DFT results

We ran PBEsol on rescaled r²SCAN geometries on a free-standing 0.49 nm diameter [001] nanowire of Ta2Si (I4/mcm) (6 atoms per repeat, as Ta4Si2, 300 K, current along the wire) (remark: not checked against measurements; run without spin, though it may be magnetic) and found that its ballistic conductance G with a rigid -0.2 eV shift of the Fermi level is 2.57 G₀, its ballistic conductance G with a rigid -0.1 eV shift of the Fermi level is 2.81 G₀, its ballistic conductance G with a rigid +0.1 eV shift of the Fermi level is 1.07 G₀ and its ballistic conductance G with a rigid +0.2 eV shift of the Fermi level is 2.44 G₀. We ran PBEsol on rescaled r²SCAN geometries on a freestanding NW (wire axis ∥ [10-10], D = 0.82 nm) of Ta2N (P-3m1) (21 atoms/cell, cell formula Ta14N7, 300 K, I ∥ wire axis) (remark: not checked against measurements) and found that its ballistic conductance G with a rigid -0.2 eV shift of the Fermi level is 0.777 G₀, its ballistic conductance G with a rigid -0.1 eV shift of the Fermi level is 1.65 G₀, its ballistic conductance G with a rigid +0.1 eV shift of the Fermi level is 2.17 G₀ and its ballistic conductance G with a rigid +0.2 eV shift of the Fermi level is 2.57 G₀.